When the reaction HCl* → Cl* + H* on Si-terminated tetragonal WSi2(112) precovered with 8.0 Cl per nm² (surface cell area 1.24 nm²) is calculated with harmonic transition-state theory on RPBE//rev-vdW-DF2 (remark: the surface itself rearranges; the layer rearranges into a lower form than its reference; the layer has a lower arrangement that the search missed; counts from the reactant's rearranged layer; may include a further rebuilding of the surface; the reactant is unbound in this method, so this means little), the log10 of the forward rate constant in s⁻¹ (200 °C) is 2.2, the log10 of the forward rate constant in s⁻¹ (300 °C) is 3.8 and the log10 of the forward rate constant in s⁻¹ (400 °C) is 4.9.
We ran PBEsol with a finer k-mesh on r2SCAN+rVV10 geometries on a shorted capacitor of wurtzite AlN (0001) between Al(111) electrodes (8 cation planes thick, fcc Al strained to fit the film, abrupt single-domain model, polarized from bottom to top, with one N vacancy in the layer of cation plane 7 from the bottom, one per 58 Å², neutral cell) (remark: not checked against measurements; an electrode reconstructed) and found that its vacancy formation energy (relative to N2 at 0 K, uncorrected) is 4.88 eV.
When an O atom (bonded to 3 Ga and 1 Zn; to 2 Ga and 2 Zn without the defect; 3.73 Å from the defect) at interstitial H (charge -1; as a hydroxyl; nearest metals Ga at 2.3 Å, Ga at 2.4 Å, Ga at 2.6 Å, Ga at 2.7 Å and Zn at 3.1 Å) in gallium zinc oxide (amorphous, 5 Ga per 1 Zn) is calculated with HSE06 on r2SCAN geometries (remark: such values missed their lab check; a learned potential made the glass; metals trap two of the electrons), the quadrupole coupling C_Q of ¹⁷O is -3.94 MHz.
When the recoil ejection of Ga from the surface of bare amorphous InGaZnO4 (kick along the outward normal to the Ga atom, which has 4 Ga-O bonds to the surface and lies 1.28 Å below the highest atom, 1.16 nm² cell at 0 K) is calculated with r2SCAN molecular dynamics (remark: not checked against measurements; it probably has to squeeze past another atom; a learned potential made the glass; from the kinematics of one elastic head-on hit from behind, so not a sputtering threshold), the minimum He ion energy to give the threshold recoil is 71.5 eV, the minimum Ne ion energy to give the threshold recoil is 21.1 eV, the minimum Ar ion energy to give the threshold recoil is 15.9 eV, the minimum Kr ion energy to give the threshold recoil is 14.8 eV, the minimum Xe ion energy to give the threshold recoil is 16.2 eV and the minimum electron energy to give the threshold recoil is 348 keV.
We ran HSE06 on the gallium-carbon pair (Ga(Al)–C(Al)) in α-Al2O3 (charge 0, spin 1/2, about C1 symmetry, nucleus: Ga with 6 O at 1.79 to 2.23 Å, part of the defect, 3.18 Å from the atom with the most spin) (remark: this charge is never the stable one) and found that its net spin on the atom (in its Voronoi cell) is 0.009 electrons, its net s spin on the atom (in its PAW sphere) is 0.003 electrons, its net p spin on the atom (in its PAW sphere) is 0.004 electrons and its net d spin on the atom (in its PAW sphere) is 0.002 electrons.
When Ag on Nb's site in NbC (Fm-3m) is calculated with r2SCAN, the Bader charge of Ag is 0.49 e, the magnetic moment of Ag is 0 μB, the relaxation volume is 3.1 Å³ and the shortest Ag-C distance is 2.34 Å.
We ran r2SCAN on the oxygen-hydrogen pair (O(i)–H(i)) in ferroelectric orthorhombic HfO2 (charge -1, at a 3-fold site of O, C1 symmetry, atom: the defect's O, with 1 H, 3 Hf and 4 O as neighbours) and found that its single-atom (Einstein) wavenumber (stiffest axis, with all other atoms held) is 909 cm-1, its single-atom (Einstein) wavenumber (middle axis, with all other atoms held) is 576 cm-1 and its single-atom (Einstein) wavenumber (softest axis, with all other atoms held) is 438 cm-1.
We ran r2SCAN+rVV10 on r2SCAN geometries on an Rh atom dissolved interstitially in amorphous Al2SiO5 (q = 0, mean over supercells) (remark: not checked against measurements; a learned potential made the glass) and found that its barrier to migrate 10 Å from its lowest site is 1.96 eV.
We ran r2SCAN molecular dynamics on one impact of a neutral 25 eV Kr atom on clean W(110) surface (θ_i = 0° from the normal, aim point 0.1 Å off the topmost W, impact parameter b = 0.10 Å (top W) and 1.48 Å (W, 2.1 Å deep), T_slab = 0 K) (remark: one trajectory, not a mean) and found that its kinetic energy of the atoms that stay (at the run's end, after 368 fs) is 6.51 eV, its gain in potential energy (at the run's end, after 368 fs) is 7.57 eV and its energy carried off by the damping that stands for the surrounding solid (at the run's end, after 368 fs) is 5.04 eV.
We ran optB88-vdW//rev-vdW-DF2 on MoO2Br2 adsorbed on the Mo(110) surface precovered with 14.3 × 10^14 Al atoms/cm² (surface cell area 1.12 nm²) (remark: the same calculation in rev-vdW-DF2 missed its lab check on clean surfaces; an adsorbed state may be short-lived; it may split as it lands) and found that its adsorption energy (negative if bound) is -3.94 eV and its change in adsorption energy from the clean surface (positive if weaker) is 1.44 eV.
We ran r2SCAN+rVV10 on the etch step (*O)SiF3 + HF(g) + HF(g) → *OH + HF(g) + SiF4(g) (HF breaking the last Si-O back bond, with a second HF as the proton's relay; once the site has reacted with 2 HF) on a-SiO2 (1.4 free OH nm⁻²) (Si site, reactant r(Si-F) = 1.56, 1.57, 1.58 Å and r(Si-O) = 1.59 Å, rupture of the 1.59 Å bond, A_cell = 1.45 nm²) (remark: one patch of a glass that a learned potential made; one site of one small amorphous model; the surface is metastable, as it has a lower form) and found that its highest occupied level of the slab (before the step, relative to vacuum) is -7.97 eV, its lowest unoccupied level of the slab (before the step, relative to vacuum) is -2.32 eV, its highest occupied level of the slab (after the step, with any gaseous product gone, relative to vacuum) is -7.46 eV and its lowest unoccupied level of the slab (after the step, with any gaseous product gone, relative to vacuum) is -1.80 eV.
When a Ga atom (bonded to 4 O; 3.98 Å from the defect) at an O vacancy (charge 0; the missing O was bonded to 2 In, 1 Ga and 1 Zn; nearest metals Zn at 1.7 Å, Ga at 1.7 Å, In at 2.4 Å, In at 2.4 Å and Ga at 3.3 Å) in amorphous 4:1:1 indium-gallium-zinc oxide is calculated with LAK on r2SCAN geometries (remark: such values missed their lab check; a learned potential made the glass), the quadrupole coupling C_Q of ⁷¹Ga is 9.5 MHz.